We ran DFT-r2SCAN on Ru3Al2 (#139) and found that its volume is 13.3 Å³/atom. We ran DFT-r2SCAN on BaSr3Al8 (Pmm2) and found that its calculated band gap is 0.00 eV. When the (114) surface of tetragonal scheelite BiVO4 (I41/a) is calculated with r2SCAN+rVV10, the surface energy is 0.70 J/m2. We ran DFT-r2SCAN on BaRh2Sn (#194) and found that its magnetic moment is 0.00 μB/atom. We ran DFT-r2SCAN on Zr12As13 (#10) and found that its volume is 21.2 Å³/atom. When Rb2Ge2SiO7 (#4) is calculated with r2SCAN+rVV10, the bulk modulus is 66 GPa. We ran DFT-r2SCAN on the (001) ordered In0.5Al0.5Cl2 surface (#88) and found that its surface energy is 0.07 J/m2. We ran r2SCAN+rVV10 on Na2SrTeI2 (P4/nmm) and found that its electron effective mass is 0.38 m_e.